First-principles data

## Ir(CH2CHCH2)(CO)3* → Ir(CH2CHCH2)(CO)2* + CO* on NH/Ir(211) (NH precoverage = 7.7 nm⁻²), 1.82 nm² cell
harmonic transition-state theory on optB88-vdW//rev-vdW-DF2 results
remark: the same calculation in rev-vdW-DF2 missed its lab check on clean surfaces' barriers; an adsorbed state may be short-lived; it may split as it lands; may be too fast, as any rise to the separated fragments isn't counted
log10 of the forward rate constant in s⁻¹ at 200 °C: 12.6
log10 of the forward rate constant in s⁻¹ at 300 °C: 12.6
log10 of the forward rate constant in s⁻¹ at 400 °C: 12.6

## TiTaN2 (I41/amd), Si migration by the interstitial mechanism, an ordered alloy
r2SCAN meta-GGA results
remark: not checked against measurements
ΔE (true interstitial − most stable form, on a host atom's site): 0.34 eV

## reaction N2H4* → 2 NH2* on Ru(10-15) precovered with 1.2 dmpd per nm², 1.69 nm² cell, dmpd: 2,4-dimethylpentadienyl
harmonic transition-state theory on r2SCAN+rVV10//rev-vdW-DF2 results
remark: the same calculation in rev-vdW-DF2 missed its lab check on clean surfaces' barriers
log10 of the forward rate constant in s⁻¹ at 200 °C: 9.4
log10 of the forward rate constant in s⁻¹ at 300 °C: 10.1
log10 of the forward rate constant in s⁻¹ at 400 °C: 10.7
log10 of the reverse reaction rate per site in s⁻¹ at unit coverages and 300 °C: -13.8

## normal spinel magnesium aluminate, Y-on-Mg substitution (Y_Mg), in the growth that favours it most, with chemical potentials relative to the elements of -1.83 eV for Y and -0.74 eV for Mg
r2SCAN with HSE06 band edges results
remark: not checked against measurements
formation energy E_f of the defect with charge +1 for a Fermi level at the top of the valence band: -3.02 eV
formation energy E_f of the defect with charge -1 for a Fermi level at the top of the valence band: 11.72 eV
formation energy ΔE_f with the Fermi level at the center of the bandgap: 0.57 eV

## clean Mo(110), N atom (bonded to 2 C and Hf, and to Mo of the surface; one of 3 alike) of intact adsorbed Hf(NEtMe)4, coverage 0.65 per nm²
PBEsol ΔSCF on r2SCAN+rVV10 geometries results
remark: its lab check passed, but had no case like this
N 1s core-level binding energy (CLBE, Fermi-level reference, aligned to one measured peak): 398.81 eV

## short-circuited Cr(001)/PbTiO3(001)/Cr(001) capacitor with a tetragonal P4mm film, 16 cation planes thick, ending in TiO2 below and PbO above, bcc Cr strained to fit the film, abrupt single-domain model, at the bottom electrode
LDA on r2SCAN+rVV10 geometries results
remark: the same calculation in r2SCAN+rVV10 missed its lab check; carriers spilled into the film in r2SCAN+rVV10, so barriers and fields reflect a pinned band edge, not the interface; sensitive to the k-mesh; includes any change in the interface's bonding
Φ_n(P away from electrode) − Φ_n(P toward electrode): 0.43 eV

## the reaction Co(iPr-dad)2* → Co(iPr-dad)* + iPr-dad* on Co/Si-terminated CoSi(100) precovered with 3.8 I per nm², 1.56 nm² cell, iPr-dad: 1,4-diisopropyl-1,4-diazabutadiene
harmonic transition-state theory on RPBE//rev-vdW-DF2 results
remark: the barrier may be too high, as the path starts above the reactants' lowest state; the search may have missed a lower arrangement of the layer; a lower path may have been missed; DFT didn't follow the whole path; may be too fast, as any rise to the separated fragments isn't counted; the reactant is unbound in this method, so this means little
log10 of the forward rate constant in s⁻¹ at 200 °C: -9.8
log10 of the forward rate constant in s⁻¹ at 300 °C: -5.9
log10 of the forward rate constant in s⁻¹ at 400 °C: -3.1

## α-AlF3(01-12) at its sixfold site, ligand transfer F* + Al(CH3)3 → CH3* + AlF(CH3)2, which hands CH3 to a top Al atom (originally bonded to 6 F; already with 1 CH3 in place of as many F), 1.92 nm² cell
r2SCAN+rVV10 results
ΔZPE of adsorption before reaction: 0.08 eV

## gas-phase reaction Ru(CH2CHCHCH2)(C6H5C2H5) + F ⟶ Ru(cyclo[C(CHCH3)CHCHCHCHCH])(CH2CHCHCH2) + HF, an abstraction, PhEt: ethylbenzene
transition-state theory with Eckart tunneling on ωB97M-V//ωB97X-D3(BJ) results
remark: not checked against measurements; in ωB97M-V at 300 °C it's limited by collisions, so only an upper bound; overstated, as the saddle lies below the reactants
log₁₀ of the second-order rate constant (cm³ molecule⁻¹ s⁻¹) in the infinite-pressure limit at 100 °C: -9.3
log₁₀ of the second-order rate constant (cm³ molecule⁻¹ s⁻¹) in the infinite-pressure limit at 200 °C: -9.2
log₁₀ of the second-order rate constant (cm³ molecule⁻¹ s⁻¹) in the infinite-pressure limit at 300 °C: -9.2
log₁₀ of the second-order rate constant (cm³ molecule⁻¹ s⁻¹) in the infinite-pressure limit at 400 °C: -9.2

## reaction Co(acac)3(g) + Si2H6(g) → CoSi2(s) + 3 CH3CCH(g) + 6 CO(g) + 15/2 H2(g), acac: acetylacetonate
optB88-vdW//rev-vdW-DF2 results
remark: this method missed its lab check, putting depositions too far uphill
electronic contribution to the reaction energy: 13.19 eV
free energy of reaction, ΔG_r, at 200 °C and a partial pressure of 1 bar for each gas: 1.36 eV
free energy of reaction, ΔG_r, at 300 °C and a partial pressure of 1 bar for each gas: -0.73 eV
free energy of reaction, ΔG_r, at 400 °C and a partial pressure of 1 bar for each gas: -2.83 eV

## tetragonal germanium dioxide, N-on-O substitution (N_O), net spin 0 μB at charge +5 and 1 μB at charge +4, in a metastable form at charge +5
HSE06 hybrid DFT results
remark: it has rearranged away from the named sites; the same atoms are lower as another defect; an unsure charge correction; such energies were too low in their lab check
vertical emission energy for radiative capture of an electron by the defect in charge state +5: 2.05 eV
vertical photoionization energy for hole emission from charge state +5: 1.72 eV

## β-Si3N4(0001) with 6.0 NH2 and 6.0 NH per nm², reaction N-H* + InEt3 → N-InEt2* + C2H6 (first ligand exchange), 1.50 nm² cell
RPBE//r2SCAN+rVV10 results
remark: not checked against measurements
energy of adsorption of the unreacted species (exothermic taken as negative): 0.21 eV
energy of reaction ΔE_r (reactants and products both separated): -0.36 eV
reaction energy from separated reactants to separated products at the most favorable site found: 0.00 eV
energy of the adsorbed products relative to the separated reactants, prior to desorption: -0.17 eV
desorption energy of the gas-phase product: -0.20 eV

## tetragonal strontium titanate (I4/mcm), Os-on-Ti substitution (Os_Ti), charge +1, spin 3/2, about C1 symmetry, nucleus: O with 1 Os at 1.93 Å, 1 Ti at 2.06 Å and 2 Sr at 2.73 to 2.75 Å, 1.93 Å from the atom with the most spin
r2SCAN on HSE06 geometries results
remark: some of the distortion may be the host's own
¹⁷O nuclear quadrupole coupling e²Qq/h: -3.91 MHz
Voronoi atomic spin population ρ: 0.174 electrons

## Ni substitution for Ti at the (131) TB of C54 TiSi2, substituting on the most compressed Ti site, one solute atom per 0.73 nm², with a the shortest axis and c the longest
r2SCAN meta-GGA results
remark: not checked against measurements
segregation energy from substitutional solution in the TiSi2 bulk (negative when the solute is bound): 0.24 eV

## zinc-blende CdTe (F-43m), Pd on Cd's site, net spin 3 μB at charge +1 and 2 μB at charge 0
HISS results
ΔQ in the one-dimensional configuration coordinate diagram (+1/0): 4.90 amu^½ Å
peak atomic displacement for the +1/0 charge-state pair: 0.19 Å

## reaction 9 Cu(P(CH3)3)(acac)(g) + 13 Al(C2H5)3(g) → Cu9Al4(s) + 9 Al(C2H5)2(acac)(g) + 9 P(CH3)3(g) + 21 C2H4(g) + 21/2 H2(g), acac: acetylacetonate
rev-vdW-DF2 results
remark: this method missed its lab check, putting depositions too far uphill
electronic contribution to the reaction energy: -5.41 eV
free energy of reaction, ΔG_r, at 200 °C and a partial pressure of 1 bar for each gas: -23.95 eV
free energy of reaction, ΔG_r, at 300 °C and a partial pressure of 1 bar for each gas: -27.16 eV
free energy of reaction, ΔG_r, at 400 °C and a partial pressure of 1 bar for each gas: -30.33 eV

## fluorinated (-111) facet of m-HfO2 carrying 18.3 F per square nanometre, reaction Hf* + 4 F* + H2O(g) → Hf vacancy + HfF3(OH)(g) + HF(g) at a top Hf atom (originally bonded to 6 F; already out on the surface, 6.3 Å from its lattice site), in a rebuilt form of the surface, 1.31 nm² cell
r2SCAN+rVV10 results
remark: this method missed its lab check on which materials etch; the surface has many rebuilt forms, and lower ones may exist; the surface is metastable, as it has a lower form
overall reaction energy per removed atom: 3.09 eV

## amorphous SiCN:H with a hydrogen content of 21 at.% (simulation cell Si46N32C26H28), reaction Si-N + H2 → Si-H + H-N of one molecule with one Si-N bond, at one 1.79 Å bond picked as typical, with the attacked Si bonded to 4 N, and the leaving N to 3 Si at angles of 115° and 124° to the bond
r2SCAN on r2SCAN+rVV10 geometries results
remark: not checked against measurements; the glass is a bond-switching model; this glass's gap and easiest reactions may be those of defects
E(pre-reaction complex) − E(empty glass) − E(free molecule): 0.58 eV

## intermetallic RuTi (Pm-3m), Y diffusion by exchange with a vacancy, on Ti's site, paired with a vacancy of Ti
optB86b-vdW on r2SCAN geometries results
remark: not checked against measurements
impurity–vacancy binding energy (positive if attractive): 0.16 eV

## beta-gallium oxide, complex of a Be-on-Ga substitution and a Li-on-Ga substitution (Be_Ga–Li_Ga), charge 0, spin 1/2, on the Ga site with 4 O at a mean 1.84 Å and the Ga site with 4 O at a mean 1.84 Å, about C1 symmetry, nucleus: Li with 4 O at 1.85 to 2.10 Å, part of the defect, 1.93 Å from the atom with the most spin
HSE06 hybrid DFT results
A(⁷Li) principal value (smallest in magnitude): 1.99 MHz
intermediate-magnitude principal component of the ⁷Li HFC tensor: -4.79 MHz
largest-magnitude principal component of the ⁷Li HFC tensor: -5.76 MHz

## interstitial Ta in a-SiCN:H with 39 at.% H, charge +2, mean over cells' lowest sites
r2SCAN meta-GGA results
remark: the glass is a bond-switching model
Bader partial charge of tantalum: 2.07 e
net spin magnetization: 1 Bohr magnetons

## hexagonal lanthanum oxide, Sb-on-La substitution (Sb_La), charge -1, spin 1/2, about Cs symmetry, nucleus: La with 7 O at 2.33 to 2.79 Å, 3.93 Å from the atom with the most spin
PBEsol on HSE06 geometries results
remark: this charge is never the stable one; the isotropic part lacks core polarization
isotropic HFCC for lanthanum-139: 9.50 MHz
anisotropic HF constant b of ¹³⁹La (defined by A∥ = a + 2b): 2.01 MHz

## GaN (space group P63mc) doped with 1.2×10²¹ cm⁻³ Cl (2.78% of the N sublattice), periodic array of neutral dopants, at the undoped r2SCAN lattice, no spin-orbit coupling
r2SCAN meta-GGA results
remark: not checked against measurements
zone-folding-corrected Fermi velocity ratio v_F(doped)/v_F(undoped band): 0.94
spectral weight of the band crossing E_F after unfolding: 80 %
site-projected band weight on Cl (Fermi surface): 0.7 %
fraction of the band on the replaced host atom prior to doping, at the Fermi surface: 1.8 %

## ordinary Si–Si bond with 2 extra H atoms near the interface of Si4O5N2 with Si(001), 0.1 Å into the amorphous Si4O5N2 from interface 2
HISS results
remark: one site in one model; one charge is only metastable; the passivant doesn't stay bonded at the defect; the defect moves or rebonds away from this site; the same calculation in HSE06 missed its lab check
thermodynamic charge-state transition energy (+2/0) from the top of the silicon valence band: -0.04 eV